DLPNO-CCSD(T)/CBS//B3LYP-D4 plus ωB97M-V/SMD solvation run on reaction SiH₂(OH)-Si(OH)₃ + F⁻ (Si-Si cleavage, aqueous, Si cluster model), explicit solvation by 3 further H2O, 1 mol dm⁻³ etchant, by an associative mechanism (remark: this method missed its lab check; the vibrations don't confirm a saddle) finished: ΔG of TS1 for Si-F bond formation at 25 °C with respect to the separate reactants = 42.0 kJ/mol
transition-state theory with Eckart tunneling on ωB97M-V//ωB97X-D3(BJ) run on gas-phase ligand-exchange reaction VOCl₃ + Zn(C₂H₅)₂ → VO(C₂H₅)Cl₂ + Zn(C₂H₅)Cl (remark: not checked against measurements) finished: log10 of the reaction efficiency k/k_coll at 100 °C in the high-pressure limit = -8.4, log10 of the reaction efficiency k/k_coll at 200 °C in the high-pressure limit = -7.9, log10 of the reaction efficiency k/k_coll at 300 °C in the high-pressure limit = -7.6, log10 of the reaction efficiency k/k_coll at 400 °C in the high-pressure limit = -7.4
RPBE//r2SCAN+rVV10 run on Al(111) with its terrace covered by 0.9 F per nm², etch step *Al + *F → AlF(g) (the Al is an adatom, and takes F from the terrace), in-plane supercell area: 1.10 nm2 (remark: not checked against measurements; a higher saddle may lie on the way) finished: E_a = 0.03 eV, transition-state energy relative to the adsorbed products = 0.15 eV, highest overall barrier between any state and a later state, with the desorption step counted = 0.55 eV
CCSD(T)//PBE0-D3(BJ) run on the gas-phase reaction GeH3F → GeH2 + HF (remark: not checked against measurements) finished: reaction enthalpy change, ΔH_rxn (298 K) = 193.8 kJ/mol